Computed values

RbNa2CuS2 (I4/mmm) | DFT-HSE06 | calculated energy band gap 3.0 eV
MgAlIn2 (I-4m2), +3% biaxial strain in the (001) plane | DFT-HSE06 | calculated energy band gap 0.0 eV